DFT results

crystal, space group, functional, result
Hf2CrCo3, R-3m, DFT-r2SCAN, interband ε2 averaged over 800–2500 nm 43
BaSrMgP2, Cmc2_1, r2SCAN+rVV10, mean atomic volume 28 A^3/atom
Ra3Ir2H12, P-3m1, DFT-r2SCAN, electron eff. mass (ab plane) 1.1 m_e; c-axis electron effective mass 0.89 m_e
CuAl, Pnma, DFT-r2SCAN, Al quadrupolar coupling constant CQ (absolute value) 5.10 MHz; highest Al NQR frequency 1.51 MHz